compound & symmetry & system & functional & result \\
\hline
La7GeP5 & Cmcm & element: H & r²SCAN+rVV10 & avg. E_bind per interstitial H atom 1.16 eV; volumetric swelling on hydrogen uptake 0.4 %; number of H atoms inserted per formula unit 1 \\
monoclinic InVO4 & C2/m & element: H & hybrid DFT (HSE06) & avg. E_bind per interstitial H atom 0.56 eV; volumetric swelling on hydrogen uptake -0.1 %; calculated electronic band gap with the voids filled by H atoms 3.09 eV \\